First-principles data

| compound | space group | theory | formation energy [eV per atom] |
|---|---|---|---|
| Ti3Nb3Pt2 | R32 | r2SCAN | -0.62 |
| Rb₃K₂AuBi₂ | R-3m | r2SCAN+rVV10 | -0.53 |